First-principles data

Formula; Space group; System; Functional; Remark; Result
carbon-doped oxide (SiCOH) with one CH3 per Si (amorphous Si22C22O33H66 model); -; reaction Si-CH3 + CH3OH → Si-OCH3 + CH4 of one molecule with one Si-CH3 bond, representative scissile bond of 1.84 Å, attacked Si center bearing 3 O and 1 C, departing C bearing 3 H and 1 Si, angled 110°, 111° and 112° from that bond; r2SCAN on r2SCAN+rVV10 geometries; "not checked against measurements; the glass is a bond-switching model"; energy of the pre-reaction complex relative to the gas-phase molecule and the bare glass 0.26 eV
monoclinic ZrO2; P21/c; Ge on Zr's site next to Nb on Zr's site, charge -2, spin 1/2, about C1 symmetry, nucleus: Zr with 7 O at 2.05 to 2.28 Å, 3.42 Å from the atom with the most spin; DD-PBE0 on HSE06 geometries; not checked against measurements; e²qQ/h (⁹¹Zr) -22.8 MHz
polar o-phase ZrO2 (Pca21, No. 29) with anion-site fractions of 3.12% N and 3.12% H; -; zero stress, Zr32O60N2H2 supercell, homogeneous polarization switching via the tetragonal phase; DFT-LDA; not checked against measurements; "ferroelectric switching barrier 30.5 meV per formula unit; energy of the polarization-reversed state with respect to the starting state, for a fixed dopant arrangement 0.1 meV per formula unit; P_s = ΔP/2 along the c axis 52.9 μC/cm²"
β-Ga2O3, clean (010) surface; -; ordered monolayer of the thiol C6H6S (R-SH → RS* + H*, R = phenyl, H* on a surface anion), areal density 2.91 nm⁻², 2-molecule supercell; rev-vdW-DF2; this kind of calculation missed its lab check; height of the monolayer's topmost atom above that of the uncoated surface, excluding hydrogen atoms 4.6 Å
zinc-blende SiGe; -; Cr-for-Si substitution, ordered alloy, q = -1, S = 3/2, approximately C_3v symmetry; r2SCAN on HSE06 geometries; may be spin-contaminated; "N↑ − N↓ summed over all Cr atoms 3.47 electrons; N↑ − N↓ summed over all Ge atoms -0.41 electrons; N↑ − N↓ summed over all Si atoms -0.06 electrons"
β-Si3N4(0001), 6.0 nm⁻² NH2 + 6.0 nm⁻² NH, + 2.7 nm⁻² HCl; -; one impact of a neutral 25 eV Ar atom, along the surface normal, aiming point 0.1 Å from the uppermost Si atom, trajectory missing H 4.3 Å above the top by 1.66 Å and N 3.3 Å above the top by 1.73 Å, 0 K slab; r2SCAN molecular dynamics; "not checked against measurements; a longer run might end differently; one trajectory, not a mean"; N_broken (slab bonds, final) 0.00
anatase (TiO2); -; Co-for-Ti substitution, q = +1, S = 1, approx. Cs point group; DD-PBE0 on HSE06 geometries; a lower, rearranged state exists; "N↑ − N↓ summed over all Co atoms 0.93 electrons; N↑ − N↓ summed over all O atoms 1.09 electrons; N↑ − N↓ summed over all Ti atoms -0.02 electrons"
4H-SiC; -; Si-site vacancy neighboring a B-for-C substitution, on a hexagonal Si lattice site and a quasi-cubic C lattice site, total spin moment 2 μB in the -1 charge state and 1 μB in the -2 charge state; HISS; "the same atoms are lower as another defect; such values missed their lab check"; spectral width of the emission at T = 0 K (h⁺ capture, initial q = -2) 0.40 eV